Computed values

Task: estimate the DFT-HSE06 result for interstitial Mn in hexagonal La2O3 [P-3m1] (with the pure elements as reservoirs) (remark: a lower state may be missing; an unsure finite-size correction; a hybrid suits this metal reservoir poorly; not checked against measurements).
Answer: energy of formation for net charge +5 with the electron chemical potential at the VBM -7.59 eV

Task: estimate the PBEsol (partly with r2SCAN force constants) + T-matrix and Boltzmann transport result for a vacancy on the O sublattice of ZnInGaO₄ [R3m] (ordered model, (1 Ga + 3 In)-coordinated O site, charge +2, no free-carrier scattering, 1e20 defects/cm³) (remark: the same calculation in r2SCAN missed its lab check on dopants that give free carriers; the defect's scattering is probably a little low; the real, disordered material conducts heat much less well; a lower structure may have been missed; this charge state may not be the stable one).
Answer: mean defect-induced phonon scattering rate at 0.5 THz 0.031 ns⁻¹, mean defect-induced phonon scattering rate at 1 THz 0.52 ns⁻¹ and mean defect-induced phonon scattering rate at 1.5 THz 2.7 ns⁻¹

Task: estimate the DFT-r2SCAN result for single-layer α-In₂Se₃-structured Ga₂SeTe₂ with atomic planes Se/Ga/Te/Ga/Te from the bottom up (relaxed from a polar start, fourfold metal below and sixfold above) (remark: not checked against measurements; the polar form is unstable; another form is lower than the polar one).
Answer: lattice constant a 3.996 Å

Q: What does r2SCAN ΔSCF give for an In atom (with a share of the trapped electrons; neighbours O at 2.15, 2.23, 2.23 and 2.38 Å; nearest metal Ga at 2.70 Å; 1.59 Å from the defect) at an O vacancy with one H 2.5 Å away (charge -1; as H on metal; the missing O was bonded to 2 In, 1 Ga and 1 Zn; the metals nearest to the vacant site are In at 1.6 Å, Ga at 1.7 Å, Zn at 2.3 Å, In at 2.6 Å and In at 3.5 Å) in amorphous In-Ga-Zn oxide (In:Ga:Zn = 2:3:1) (remark: not checked against measurements; a learned potential made the glass; metals trap two of the electrons, and in HSE06 such forms are almost never as stable as charge +1; without the cell's charged background, about 0.2 eV higher per unit of positive charge)?
A: The XPS chemical shift ΔE_b of the In 3d level relative to its mean in the defect-free film is -0.08 eV.

Task: estimate the r2SCAN+rVV10 result for the etch reaction SnF4(s) + H2O(g) → SnF3(OH)(g) + HF(g) of bulk SnF₄ crystal [I4/mmm].
Answer: overall energy of reaction per atom etched 2.35 eV

Task: estimate the HSE06 on r2SCAN+rVV10 geometries result for iron substituting for zinc at the 180-degree domain wall on (21-30) in wurtzite ZnO (an IDB* with a kink every 2½ cells, whose step moves those kinks, charge +1, one defect per 89 Å² of wall) (remark: not checked against measurements).
Answer: ΔE‡ for motion of the undefected domain wall, same area of wall 0.486 eV

Q: What does r2SCAN+rVV10 give for one Ne atom in amorphous Al₂SiO₅ network (at one cell's bottleneck, in a ring of 3 Al, 3 Si and 6 O atoms, centred 1.65 Å from the nearest atom of the undisturbed glass, closest contact Ne to O 2.29 Å) (remark: a learned potential made the glass; bonds of the glass change)?
A: The site-to-site jump distance across the barrier is 5.8 Å, the largest shift in position of a glass atom from before to after the hop is 0.2 Å, the single-hop migration barrier from the shallower site (coarser settings) is 0.73 eV and the single-hop migration barrier from the deeper site (coarser settings) is 1.01 eV.

Q: What does B3LYP-D4/C-PCM give for the first transition state in the aqueous cleavage of the Si-N bond of SiF3-N(CH3)2 (a cluster model of SiCN) by HF (3 further explicit waters, etchant at 1 mol/L, associative path; at this point: Si-F forms and H transfer)?
A: The Si–N(leaving group) distance is 1.702 Å, the imaginary-mode frequency ν_i (magnitude) is 189 cm^-1, the length of the forming Si–F bond is 2.375 Å and the angle θ between the incipient bond and the bond to the leaving group (LG) is 86 degrees.

Q: What does RPBE give for Si diffusion along the Rh(111)/Ti-terminated TiN(111) coincidence interface (matched at 16:13 surface cells, rotated by 13.9°, TiN strained by -0.4% and -0.4%) (remark: the same calculation in r2SCAN missed its lab check; an idealized interface)?
A: The solute segregation energy from the preferred site in bulk rhodium (negative for binding) is 0.01 eV.

Q: What does HSE06 ΔSCF give for an added Al atom (bonded to 1 O at 1.69 Å and 2 Ge at 2.36 to 2.38 Å; 0.7 Å into the Si0.75Ge0.25 from the Si0.75Ge0.25/SiO2 interface at the channel's lower face) at a Si dangling bond (backed by two Ge and one O) with Al in place of the Si (charge 0; 0.7 Å into the Si0.75Ge0.25 from the Si0.75Ge0.25/SiO2 interface at the channel's lower face) in a stack of HfO₂/SiO₂ on Si₀.₇₅Ge₀.₂₅(001) pseudomorphically strained to Si (remark: atoms' shifts narrowly missed their lab check; one small model of the interface; the alloy is an ordered stand-in)?
A: The Al 2p core-level energy below the Si₀.₇₅Ge₀.₂₅ valence band maximum, with one-point calibration to experiment is 73.39 eV.

Q: What does DFT-PBEsol give for an SnS-type monolayer of Si2SeTe (Si and Se above, Si and Te below) (relaxed from a polar start) (remark: not checked against measurements; another form is lower than the polar one)?
A: The valence band edge referenced to the upper vacuum level is -3.841 eV and the E_C − E_vac,top is -3.674 eV.

Task: estimate the rev-vdW-DF2 result for the reaction AlH3(N(CH3)3)* → AlH3* + N(CH3)3* on Mo(110) precovered with 3.6 N(CH3)2 per nm² (1.12 nm² cell) (remark: this method missed its lab check on clean surfaces' barriers; the layer rearranges into a higher form than its reference, and a lower one may exist; no saddle, and the path may rise further).
Answer: apparent activation energy along the proposed path, relative to the reactant in the gas phase -0.62 eV

Task: estimate the r2SCAN on HSE06 geometries result for Sc_Hf–Zr_Hf in monoclinic HfO₂ [P2₁/c] (charge 0, spin 1/2, about C1 symmetry, nucleus: O with 2 Hf at 2.14 to 2.23 Å and 1 Sc at 2.19 Å, with the most spin) (remark: in a test radical the isotropic part was over 25% off the all-electron value).
Answer: ¹⁷O Fermi contact term -80.2 MHz and axial component of the ¹⁷O hyperfine tensor, (A∥ − A_iso)/2 -103 MHz

Task: estimate the ωB97M-V/SMD//B3LYP-D4 with 12 explicit outer waters result for the reaction [Y(C₂HO₄)(H₂O)₆]²⁺ + H₂O = [Y(C₂O₄)(H₂O)₇]⁺ + H⁺ in water (ligand, in any protonation state: oxalate) (remark: this method missed its lab check; the method's mean absolute error on like measurements is 1.6 log units).
Answer: acid dissociation constant (pKa) at 25 °C -2.7 and standard-state reaction Gibbs free energy (25 °C) -15.6 kJ mol⁻¹

Q: What does DFT-HSE06 give for F_O–V_O in zircon-type ZrSiO₄ (charge -2, spin 1/2, about Cs symmetry, nucleus: Si with 2 O at 1.73 Å and 1 Zr at 2.52 Å, 2.52 Å from the atom with the most spin) (remark: the isotropic part lacks core polarization)?
A: The smallest-magnitude principal value of the ²⁹Si hyperfine tensor is 55.2 MHz, the ²⁹Si principal hyperfine coupling constant (intermediate in magnitude) is 88.1 MHz and the silicon-29 hyperfine interaction along the principal axis of strongest coupling is 104 MHz.

Task: estimate the DFT-PBEsol result for a single V adatom at a close-packed step of V(110) (remark: functionals disagree on its spin).
Answer: closest V contact distance at the base of the step 2.30 Å, atoms-in-molecules (Bader) charge at the step foot -0.09 e and Hirshfeld spin moment, absolute value, at the step's foot 0.03 Bohr magnetons